Computed values

| crystal | symmetry | system | method | result |
|---|---|---|---|---|
| AuRb$_2$Cl | Cmcm, No. 63 | +2.4% uniaxial strain along [010] | PET-OMAD-S (machine-learned potential) | total energy per atom referenced to zero strain 1.221 meV per atom; uniaxial stress (tension positive) 0.448 GPa |
| BP | P-6m2 | -3% uniaxial strain along [1-100], other dimensions held | LDA | total energy per atom referenced to zero strain 19.19 meV per atom; uniaxial stress (tension positive) -13.50 GPa |
| SnCdAg$_2$S$_4$ | Pm, No. 6 | +4.5% uniaxial strain along [100] | r²SCAN+rVV10 | total energy per atom referenced to zero strain 7.990 meV per atom; uniaxial stress (tension positive) 2.430 GPa |
| GaInNAs | R3m, No. 160 | -3% biaxial strain in the (0001) plane, other dimensions held | r²SCAN+D4 | total energy per atom referenced to zero strain 23.69 meV per atom; mean in-plane normal stress in the tension-positive convention -7.165 GPa |
| stibnite Sb2S3 | Pnma | +2% uniaxial strain along [001], other dimensions held | r²SCAN+D3(BJ) | total energy per atom referenced to zero strain 1.273 meV per atom; uniaxial stress (tension positive) 0.781 GPa |
| RhLiRb$_2$Br$_6$ | P$\bar{3}$m1, No. 164 | +3% uniaxial strain along [11-20], other dimensions held | r²SCAN | total energy per atom referenced to zero strain 2.206 meV per atom; uniaxial stress (tension positive) 0.724 GPa |
| Cd2Zn3SSe4 | R3m | -1.5% biaxial strain in the (11-20) plane | PBEsol | total energy per atom referenced to zero strain 3.504 meV per atom; mean in-plane normal stress in the tension-positive convention -1.565 GPa |
| KRb3Pd2H4 | Amm2 | -1.6% uniaxial strain along [010] | MACE-MPA-0 (machine-learned potential) | total energy per atom referenced to zero strain 0.611 meV per atom; uniaxial stress (tension positive) -0.544 GPa |